When As2 S2 Se1 (amorphous) is measured, the optical gap is 1.79 eV (298 K, glass; edge at 15% transmission, 0.178 cm thick (absorption about 8 cm-1), optical transmission). At the DFT-HSE06 level, As2 S2 Se1 [P21, monoclinic] shows a calculated bandgap energy of 2.28 eV.
According to DFT-r2SCAN, B1 Ga1 Mn3 [Pm-3m, cubic] has a calculated bandgap energy of 0.00 eV.